First-principles data

DFT-LDA gives MgCd2S3 (P63mc, No. 186) (at p = 1.5 GPa) a calculated direct gap E_g,dir of 1.439 eV.
GGA-PBEsol predicts that ordered LiTa0.5Nb0.5O3 (R3, No. 146) ((0001) in-plane biaxial strain of +3%, no out-of-plane cell relaxation) has a calculated direct gap E_g,dir of 3.827 eV.
As measured, unstrained HfO2 (phase not stated) has a smallest direct gap of 5.9 eV. GGA-PBE gives HfO2 (P42/nmc) (-3% biaxial strain in the (001) plane) a calculated direct gap E_g,dir of 4.750 eV.
GGA-PBEsol predicts that GeZrO4 (Cmmm) has a calculated direct gap E_g,dir of 1.344 eV.
HSE predicts that a two-dimensional crystal of TiSSe (same cell size and shape as SnSSe) has a calculated direct gap E_g,dir of 1.046 eV.
Experimentally, MgSe (F-43m) has a band gap of 4.0 eV (zincblende). DFT-LDA predicts that zinc-blende MgSe (F-43m, No. 216) has a calculated direct gap E_g,dir of 2.543 eV.
HSE06@PBE gives rock-salt LiH (uniaxial [110] strain of +3%, laterally clamped) a calculated direct gap E_g,dir of 3.968 eV.
HSE06@PBE gives orthorhombic BaH2 a calculated direct gap E_g,dir of 4.388 eV.
DFT-LDA gives Mg2PCl (R3m, No. 160) (remark: doubtful: it relaxed to a cell whose proportions differ from the given one's by over 8%) a calculated direct gap E_g,dir of 0.241 eV.
PBE0 predicts that Na2HgGeO4 (Pmm2, No. 25) has a calculated direct gap E_g,dir of 1.690 eV.
r2SCAN+rVV10 gives HfZr3Se8 (P-3m1) (+1% biaxial strain in the (0001) plane) a calculated direct gap E_g,dir of 0.769 eV.
PBE+D3 predicts that ordered Mg0.25Cd0.25Zn0.5Te (Pm, No. 6) (-1.5% equibiaxial strain in (001)) has a calculated direct gap E_g,dir of 1.273 eV.
GGA-PBEsol gives ordered Mg0.25Cd0.75S0.5Te0.5 (P3m1, No. 156) a calculated direct gap E_g,dir of 0.154 eV.
GW (G₀W₀@PBEsol) gives ordered Ge0.125Si0.875 (P-43m, No. 215) a calculated direct gap E_g,dir of 0.879 eV.
GGA-PBEsol gives ordered In0.25Ga0.25Al0.5N (Pm, No. 6) (+1.2% equibiaxial strain in (010)) a calculated direct gap E_g,dir of 1.454 eV.
GGA-PBE gives ordered PbSnSe0.5S0.5Te (Pm, No. 6) (+1% equibiaxial strain in (001)) a calculated direct gap E_g,dir of 0.298 eV.
GGA-PBEsol gives a sheet of ZrSSe (on the lattice of SnSSe) a calculated direct gap E_g,dir of 1.240 eV.
HSE06@PBE gives ordered WSe1.5S0.5 (Cm, No. 8) ((100) in-plane biaxial strain of +3%, no out-of-plane cell relaxation) a calculated direct gap E_g,dir of 1.856 eV.
r²SCAN gives Y6ScInN8 (C2/m) (+3% uniaxial strain along [100]) a calculated direct gap E_g,dir of 1.060 eV.
B3LYP predicts that Ba3PbS4 (Pm-3m, No. 221) has a calculated direct gap E_g,dir of 2.842 eV.
GGA-PBE predicts that Mg5ZnO6 (C2/m, No. 12) (-1% equibiaxial strain in (001)) has a calculated direct gap E_g,dir of 3.753 eV.
TASK predicts that In2AlN3 (P3m1, No. 156) has a calculated direct gap E_g,dir of 1.153 eV.
GGA-PBEsol gives GaB3SbAs3 (R3m, No. 160) (same cell size and shape as GaB3SbP3) (remark: doubtful: the gap is so narrow that the bands may be crossed or inverted) a calculated direct gap E_g,dir of 0.286 eV.
GW (G₀W₀@PBE) gives ordered Rb0.5K0.5Br0.5I0.5 (P4/mmm, No. 123) ((001) in-plane biaxial strain of +3.6%, no out-of-plane cell relaxation) a calculated direct gap E_g,dir of 6.105 eV.